trigonal CeZr6Sn16TcO48 (P-31m) was studied in r2SCAN, where its density ρ equals 6.49 g/cm³, its energy relative to competing phases equals 113 meV per atom and its cohesive energy equals 5.53 eV/atom.
Within r2SCAN+rVV10, rhombohedral Mg2InSbO6 (R3) is found to have a density ρ of 5.67 g/cm³, an energy relative to competing phases of 7 meV per atom and a cohesive energy of 4.92 eV/atom. Measurements on Mg2InSbO6 (rhombohedral Mg3TeO6 type, R-3) find a density of 5.43 g/cm³ (X-ray density).
Within r2SCAN, La2Be30Si3 (P-6) is found to have a density ρ of 2.90 g/cm³, a cohesive energy of 3.96 eV/atom and an electronic DOS g(EF) of 0.122 per eV per atom.
Within r2SCAN, trigonal lanthanum gadolinium oxide (P3m1) is found to have a density ρ of 7.46 g/cm³, an energy relative to competing phases of 31 meV per atom and a cohesive energy of 6.96 eV/atom.
β-manganese dioxide was studied in r2SCAN+U, where its density ρ equals 5.21 g/cm³ and its energy relative to competing phases equals -71 meV per atom. Experimentally, it has a density of 5.233 g/cm³ (pyrolusite).
orthorhombic NaCo3O6 (Cmcm) was studied in r2SCAN, where its density ρ equals 4.36 g/cm³, its energy relative to competing phases equals 12 meV per atom, its cohesive energy equals 4.58 eV/atom and its electronic DOS g(EF) equals 0.07 per eV per atom.
trigonal Ba2GaTaO6 (P-3m1) was studied in r2SCAN, where its density ρ equals 7.59 g/cm³ and its cohesive energy equals 6.16 eV/atom.
Ta3P (I-42m) was studied in r2SCAN+rVV10, where its density ρ equals 14.75 g/cm³, its energy relative to competing phases equals 40 meV per atom, its cohesive energy equals 7.79 eV/atom and its electronic DOS g(EF) equals 0.59 per eV per atom. Measurements on Ta3P (P42/n) find a density of 14.746 g/cm³ (X-ray).
Within r2SCAN+rVV10, GaB2 (P6/mmm) is found to have a density ρ of 5.44 g/cm³, an energy relative to competing phases of 388 meV per atom, a cohesive energy of 4.82 eV/atom and an electronic DOS g(EF) of 0.15 per eV per atom.
lithiated spinel lithium cobalt oxide was studied in r2SCAN, where its density ρ equals 5.14 g/cm³, its energy relative to competing phases equals -51 meV per atom and its cohesive energy equals 4.75 eV/atom. Measurements on LiCoO2 (layered rhombohedral, R-3m) find a density of 5.05 g/cm³.
Within r2SCAN, orthorhombic HfZr2Ni2 (Pnnm) is found to have a density ρ of 8.89 g/cm³, an energy relative to competing phases of 32 meV per atom, a cohesive energy of 5.76 eV/atom and an electronic DOS g(EF) of 0.84 per eV per atom.
Within r2SCAN+rVV10, tetragonal In2SbP (I-42d) is found to have a density ρ of 5.35 g/cm³, an energy relative to competing phases of 22 meV per atom and a cohesive energy of 3.16 eV/atom.
Within r2SCAN, orthorhombic Ca3AsN (Cmcm) is found to have a density ρ of 3.19 g/cm³, an energy relative to competing phases of 165 meV per atom, a cohesive energy of 3.91 eV/atom and an electronic DOS g(EF) of 0.01 per eV per atom.
monoclinic In2Se5 (C2/m) was studied in r2SCAN+rVV10, where its density ρ equals 5.44 g/cm³, its energy relative to competing phases equals 55 meV per atom and its cohesive energy equals 3.11 eV/atom.
Y2O2Se (P-3m1) was studied in r2SCAN, where its density ρ equals 5.54 g/cm³, its energy relative to competing phases equals -87 meV per atom and its cohesive energy equals 6.71 eV/atom.
rhombohedral tin niobate (R3) was studied in r2SCAN, where its density ρ equals 4.38 g/cm³, its energy relative to competing phases equals 111 meV per atom and its cohesive energy equals 6.16 eV/atom.
orthorhombic InRh3Te2S3 (P2_12_12_1) was studied in r2SCAN+rVV10, where its density ρ equals 7.70 g/cm³, its energy relative to competing phases equals 53 meV per atom and its cohesive energy equals 4.37 eV/atom.
trigonal KZr2Pt3As3 (P3m1) was studied in r2SCAN, where its density ρ equals 9.03 g/cm³, its energy relative to competing phases equals 79 meV per atom, its cohesive energy equals 5.10 eV/atom and its electronic DOS g(EF) equals 0.32 per eV per atom.
Within r2SCAN, LaPt (Cmcm) is found to have a density ρ of 10.97 g/cm³, an energy relative to competing phases of -77 meV per atom, a cohesive energy of 6.08 eV/atom and an electronic DOS g(EF) of 0.74 per eV per atom.
hexagonal Zn2Ti3O8 (P6_3mc) was studied in r2SCAN+rVV10, where its density ρ equals 4.77 g/cm³, its energy relative to competing phases equals 37 meV per atom and its cohesive energy equals 5.98 eV/atom. Experimentally, ZnTi1.5O4 (alloy, spinel, Fd-3m) has a density of 4.52 g/cm³ (X-ray density).
Within r2SCAN, rhombohedral Au3SbS3 (R3c) is found to have a density ρ of 8.37 g/cm³, an energy relative to competing phases of 3 meV per atom and a cohesive energy of 3.27 eV/atom.
Within r2SCAN+rVV10, monoclinic Cu2CdGeTeSe3 (Cm) is found to have a density ρ of 5.84 g/cm³, an energy relative to competing phases of 18 meV per atom and a cohesive energy of 3.36 eV/atom.
Within r2SCAN, rhombohedral TlLuF6 (R-3) is found to have a density ρ of 5.99 g/cm³, an energy relative to competing phases of 67 meV per atom and a cohesive energy of 4.59 eV/atom.
Within r2SCAN+rVV10, MgZnO2 (Pna21) is found to have a density ρ of 4.31 g/cm³, an energy relative to competing phases of 64 meV per atom and a cohesive energy of 4.57 eV/atom.
Within r2SCAN, tetragonal KSrTiTaN4 (P4/nmm) is found to have a density ρ of 5.47 g/cm³, an energy relative to competing phases of 91 meV per atom, a cohesive energy of 5.58 eV/atom and an electronic DOS g(EF) of 0.13 per eV per atom.
rhombohedral MgCd4O5 (R-3m) was studied in r2SCAN+rVV10, where its density ρ equals 7.56 g/cm³, its energy relative to competing phases equals 38 meV per atom and its cohesive energy equals 3.76 eV/atom.
Within r2SCAN, orthorhombic TlNdO3 (Ibca) is found to have a density ρ of 8.13 g/cm³ and an energy relative to competing phases of 93 meV per atom.
Within r2SCAN+rVV10, ReGaSi (Fdd2) is found to have a density ρ of 11.64 g/cm³ and a cohesive energy of 5.49 eV/atom.
Within PBE0, orthorhombic Zr12Sn2TcSiO32 (Fmm2) is found to have a density ρ of 6.18 g/cm³ and an energy relative to competing phases of 71 meV per atom.
CsKHf2Ta32Bi4 (P4mm) (no spin) was studied in r2SCAN+rVV10, where its density ρ equals 14.85 g/cm³, its cohesive energy equals 7.33 eV/atom and its electronic DOS g(EF) equals 1.066 per eV per atom.
monoclinic Ca4Fe14O25 (C2) was studied in r2SCAN+U, where its density ρ equals 4.49 g/cm³ and its energy relative to competing phases equals 42 meV per atom.
A15 Mo3Sn was studied in PBEsol, where its density ρ equals 10.41 g/cm³, its energy relative to competing phases equals 33 meV per atom and its electronic DOS g(EF) equals 0.57 per eV per atom.